Calculated properties

crystal, space group, system, functional, remark, result
CdF2 (111), -, "top Cd atom (originally bonded to 7 F) carrying 2 NMe2 (the surface has 2 F fewer), 1.50 nm² surface cell", r2SCAN+rVV10, a state may be metastable, q_Bader(Cd) 1.34 e; net Bader charge of all ligands -0.94 e; displacement of the Cd atom away from the surface 0.31 Å; shortest bond length between the Cd atom and the surface 2.40 Å; number of remaining Cd–surface bonds 5
cristobalite-like germanium diselenide, No. 122, cadmium dopant on a germanium site (CdGe), r2SCAN+rVV10, -, cadmium Bader net charge at a total defect charge of 0 0.79 e; cadmium Bader net charge at a total defect charge of -2 0.75 e